{"formula": "SnPbSSe(11-20)", "sg": "#160", "case": "d_slab = 6.4 Å", "xc": "GLLB-SC", "calculated direct band gap [eV]": 1.338}
{"formula": "Ti2ZrHfSe8", "sg": "#6", "case": "neutral titanium monovacancy (site 1 of 2), 24-site supercell, all Δμ = 0 relative to the elemental phases", "xc": "GGA-PBEsol", "remark": "doubtful: it includes the strain energy of another functional's geometry", "formation enthalpy [eV]": 4.7}
{"formula": "AlIn2P2Sb(010)", "sg": "#44", "case": "d_slab = 8.5 Å", "xc": "PBE0@PBE", "valence band maximum below the vacuum level [eV]": 5.3}
{"formula": "hcp Ni", "sg": "P63/mmc", "measured": "Ni (Fm-3m): saturation moment per atom 0.6 μB (bulk)", "xc": "GGA-PBEsol", "magnetic moment [μ_B/atom]": 0.6}